First-principles data

| Compound | Symmetry | System | Method | Remark | Result |
|---|---|---|---|---|---|
| W3TcSi8 | P4/mmm | - | DFT-r2SCAN | - | shear elastic modulus 188 GPa; modulus of elasticity 443 GPa |
| orthorhombic Sc₃CoC₄ | Immm, orthorhombic | - | DFT-r2SCAN | - | volumetric mass density 4.54 g cm⁻³; formation energy ΔE_cp relative to the most competing phases -50 meV/atom; E_coh per atom 6.44 eV/atom; electronic DOS g(E_F) 0.26 per eV per atom |
| monoclinic TlCa₇YCu₇F₃₂ | P2, monoclinic | - | r2SCAN+U | - | formation energy from the elements -3.11 eV/atom |
| cubic K₃VO₄ | P2₁3, cubic | - | a fit to the RPA's screening (on r2SCAN's bands) | - | range-separation parameter of the model dielectric function 1.34 Å⁻¹ |
| trigonal Sc₂Ge₃Br₁₂ | P3̄1m, trigonal | - | r2SCAN+rVV10 | - | formation energy from the elements -1.21 eV/atom |
| cubic Mg₃₀SnSe₃₂ | Pm3̄m, cubic | silver at an interstitial site | r2SCAN+rVV10 | - | volume change on inserting one Ag atom 5.9 Å^3; M_tot(host cell + one Ag atom) − M_tot(host cell) 0.95 Bohr magnetons |
| tetragonal Ir₄Al₅ | I4/mmm, tetragonal | - | DFT-r2SCAN | the magnetic order is undecided | maximum local magnetic moment 0.34 Bohr magnetons; μ_0M_s 0.10 T; magnitude of the spin polarisation P at the Fermi energy 38 %; energy by which FM order is favored over the best competing order 1 meV per magnetic atom |
| monoclinic ordered TiGe₀.₅Si₁.₅ | C2, monoclinic | - | DFT-r2SCAN | - | formation energy from the elements -0.47 eV/atom |
| monoclinic AgMgAlS₃ | Cc, monoclinic | - | r2SCAN+rVV10 | - | volumetric mass density 3.27 g cm⁻³; formation energy ΔE_cp relative to the most competing phases 32 meV/atom; E_coh per atom 4.13 eV/atom |
| hexagonal ordered NiIn₀.₅Ga₀.₅ | P6₃/mmc, hexagonal | - | DFT-r2SCAN | - | volumetric mass density 8.81 g cm⁻³; formation energy ΔE_cp relative to the most competing phases 21 meV/atom; E_coh per atom 3.93 eV/atom; electronic DOS g(E_F) 0.43 per eV per atom |
| Co3Ga2Sb | P4/nmm | - | DFT-r2SCAN | - | volumetric mass density 7.98 g cm⁻³; formation energy ΔE_cp relative to the most competing phases 172 meV/atom; E_coh per atom 3.72 eV/atom; electronic DOS g(E_F) 0.46 per eV per atom |
| orthorhombic Ca₂OSe | Pmmn, orthorhombic | - | the study of doping limits (r2SCAN, against HSE06's band edges) | - | p-type Fermi level limit above E_v -0.49 eV; depth of the n-type pinning level below the bottom of the conduction band -0.81 eV |